Computed values

Within a mean-field microkinetic model on rev-vdW-DF2 (worse than guessing on published processes), thermal atomic layer deposition of TiSi2 from Ti[N(CH3)2]4 and then SiH3N(CH3)2 on the silicon-terminated C54-TiSi2(111) surface (doses: 10 Pa for 2 s then 100 Pa for 10 s, with 5 s purges) (remark: this model missed its lab check; growth from the precursor alone may be false; the model has no sink for the precursor's carbon, so any that stays limits growth; saturation is unsure, as dense layers rebuild the surface; no growth of TiSi2, with solid SiC favoured; that may be false, as this functional puts deposition too far uphill; the precursor alone deposits more if its residues can form a compound) is found to have a net Si growth per cycle at 300 °C of 0.00 atoms/nm², a net Ti growth per cycle at 300 °C of 0.00 atoms/nm², a net Si growth per cycle at 400 °C of 0.00 atoms/nm² and a net Ti growth per cycle at 400 °C of 0.00 atoms/nm².

thermal ALD of WSi2 on the Si-terminated (112) face of WSi2 in its tetragonal structure (WCl6 pulse then SiH3Cl pulse) (doses: 10 Pa for 2 s then 100 Pa for 10 s, with 5 s purges) was studied in a mean-field microkinetic model on r²SCAN+rVV10//rev-vdW-DF2 (worse than guessing on published processes) (remark: this model missed its lab check; some by-products' volatility is assumed; saturation is unsure, as dense layers rebuild the surface; no growth of WSi2; that may be false, as this functional puts deposition too far uphill), where its net Si growth per cycle at 200 °C equals 0.00 atoms/nm², its net W growth per cycle at 200 °C equals 0.00 atoms/nm², its net Si growth per cycle at 300 °C equals -0.0061 atoms/nm² and its net W growth per cycle at 300 °C equals 0.00 atoms/nm².

thermal ALD of TaSi2 on Si-terminated TaSi2(10-12) from TaI5, then SiH2Cl2 (doses: 10 Pa for 2 s then 100 Pa for 10 s, with 5 s purges) was studied in a mean-field microkinetic model on rev-vdW-DF2 (worse than guessing on published processes) (remark: this model missed its lab check; growth from the precursor alone may be false; whether it grows is reversed if a metal atom can join or leave the film with one halogen; etching; that may be false, as this functional puts deposition too far uphill; the amount may depend on the film's assumed reach), where its net Si growth per cycle at 300 °C equals -4.6 atoms/nm², its net Ta growth per cycle at 300 °C equals -2.3 atoms/nm², its net Si growth per cycle at 400 °C equals -9.9 atoms/nm² and its net Ta growth per cycle at 400 °C equals -5.0 atoms/nm².